First-principles data

(001)-cut slab of alpha-PbO2-type SnO2 (Pbcn) with 2 cationic layers and vacuum on both sides, Miller indices referred to a 4.7 × 5.7 × 5.2 Å cell, clean surface | r2SCAN+rVV10 (remark: this method missed its lab check; the film left that phase as it relaxed, and what it became depends on the search) | interlayer relaxation between cation layers 1 and 2 relative to the bulk (numbered from the surface, averaged over both faces) -3.7 %
free-standing (111)-cut slab of CaF₂-type CeO2 (Fm-3m) containing 5 cation planes, 1 × (O → 2 Cl) per face per cell, cell area 51 Å² | r2SCAN+rVV10 (remark: not checked against measurements) | interlayer relaxation between cation layers 1 and 2 relative to the bulk (numbered from the surface, averaged over both faces) -0.4 % | interlayer relaxation between cation layers 2 and 3 relative to the bulk (numbered from the surface, averaged over both faces) 0.1 %
free-standing 4-cation-layer (0001) slab of hexagonal P-3m1 La2O3, Miller indices referred to a 3.9 × 3.9 × 6.1 Å cell, 2×2 surface cell, 3 HF adsorbed per 53 Å² cell on each surface | r2SCAN+rVV10 (remark: not checked against measurements; the film left that phase as it relaxed, and what it became depends on the search; the phase may yet survive in DFT) | interlayer relaxation between cation layers 1 and 2 relative to the bulk (numbered from the surface, averaged over both faces) 11.3 % | interlayer relaxation between cation layers 2 and 3 relative to the bulk (numbered from the surface, averaged over both faces) 1.9 %
unsupported 5-cation-layer Hf0.5Zr0.5O2 (101) slab cleaved from the tetragonal P42/nmc phase, 2 H2O adsorbed on each side of the slab per 45 Å² cell, Hf and Zr on alternating planes, indexed to a 3.6 × 3.6 × 5.2 Å bulk cell | r2SCAN+rVV10 (remark: not checked against measurements; it may have no barrier to the lower form; sensitive to the arrangement of H; only metastable) | expansion (+) or contraction (−) of the 1–2 cation layer spacing relative to bulk (numbering starts at the face with the higher vacuum level) 2.9 % | expansion (+) or contraction (−) of the 2–3 cation layer spacing relative to bulk (numbering starts at the face with the higher vacuum level) 1.2 % | expansion (+) or contraction (−) of the 3–4 cation layer spacing relative to bulk (numbering starts at the face with the higher vacuum level) 1.2 % | expansion (+) or contraction (−) of the 4–5 cation layer spacing relative to bulk (numbering starts at the face with the higher vacuum level) 3.2 %
a free-standing (110) film of 10 cation layers cut from rock salt (Fm-3m) AlN, 2×2 cell, with 2 HF taken up on each face per 46 Å² cell | r2SCAN+rVV10 (remark: not checked against measurements) | interlayer relaxation between cation layers 1 and 2 relative to the bulk (numbered from the surface, averaged over both faces) -10.4 % | interlayer relaxation between cation layers 2 and 3 relative to the bulk (numbered from the surface, averaged over both faces) 5.8 % | interlayer relaxation between cation layers 3 and 4 relative to the bulk (numbered from the surface, averaged over both faces) -2.5 % | interlayer relaxation between cation layers 4 and 5 relative to the bulk (numbered from the surface, averaged over both faces) 1.5 % | interlayer relaxation between cation layers 5 and 6 relative to the bulk (numbered from the surface, averaged over both faces) -1.1 %
free-standing α-Ga2O3(11-20) slab (corundum, R-3c) with 4 cation layers, Miller indices referred to a 5.0 × 5.0 × 13.4 Å cell, clean surface | r2SCAN+rVV10 (remark: this method missed its lab check) | interlayer relaxation between cation layers 1 and 2 relative to the bulk (numbered from the surface, averaged over both faces) 3.5 % | interlayer relaxation between cation layers 2 and 3 relative to the bulk (numbered from the surface, averaged over both faces) 0.5 %
freestanding anatase (I41/amd) TiO2 (110) slab with 12 cation layers, after adsorption of 1 HF per 25 Å² on each of the two surfaces | r2SCAN+rVV10 (remark: not checked against measurements) | interlayer relaxation between cation layers 1 and 2 relative to the bulk (numbered from the surface, averaged over both faces) -10.9 % | interlayer relaxation between cation layers 2 and 3 relative to the bulk (numbered from the surface, averaged over both faces) 6.0 % | interlayer relaxation between cation layers 3 and 4 relative to the bulk (numbered from the surface, averaged over both faces) -4.3 % | interlayer relaxation between cation layers 4 and 5 relative to the bulk (numbered from the surface, averaged over both faces) 3.3 % | interlayer relaxation between cation layers 5 and 6 relative to the bulk (numbered from the surface, averaged over both faces) -2.9 % | interlayer relaxation between cation layers 6 and 7 relative to the bulk (numbered from the surface, averaged over both faces) 2.7 %
(001)-cut slab of alpha-PbO2-type GeO2 (Pbcn) with 6 cationic layers and vacuum on both sides, Miller indices referred to a 4.3 × 5.3 × 4.8 Å cell, 2×1 surface cell, 2 H2O adsorbed per 46 Å² cell on each surface | r2SCAN+rVV10 (remark: not checked against measurements) | interlayer relaxation between cation layers 1 and 2 relative to the bulk (numbered from the surface, averaged over both faces) 0.2 % | interlayer relaxation between cation layers 2 and 3 relative to the bulk (numbered from the surface, averaged over both faces) 0.2 % | interlayer relaxation between cation layers 3 and 4 relative to the bulk (numbered from the surface, averaged over both faces) -0.1 %